{"compound": "conversion of surface-bound MoO₂I₂ and Si(CH₃)₃ into surface-bound MoO₂I and SiI(CH₃)₃ on Mo(110)", "method": "r2SCAN+rVV10//rev-vdW-DF2", "remark": "the same calculation in rev-vdW-DF2 missed its lab check", "activation barrier from the separately adsorbed reactants [eV]": 2.65}
{"compound": "reaction Rh(cod)* + O* → Rh* + cyclo[CH(O)CH2CH2CHCHCH2CH2CH]* on Rh(211)", "system": "cod: 1,5-cyclooctadiene", "method": "RPBE//rev-vdW-DF2", "remark": "the saddle has no imaginary mode on a rigid slab; the saddle is only one stage's, and another may be higher; DFT didn't follow the whole path", "activation barrier from the separately adsorbed reactants [eV]": 2.97}
{"compound": "CH₃OH* + Cl* → CH₃O* + HCl* on Ru(0001)", "method": "r2SCAN+rVV10//rev-vdW-DF2", "remark": "the same calculation in rev-vdW-DF2 missed its lab check; only an estimate, as no saddle converged", "activation barrier from the separately adsorbed reactants [eV]": 1.51}